Computed values

compound, symmetry, case, method, remark, density of states within about 0.2 eV of the Fermi level [states/eV per atom]
HfFePtAl (110) surface, F-43m, 6.6 Å film, DFT (r2SCAN), doubtful, 0.588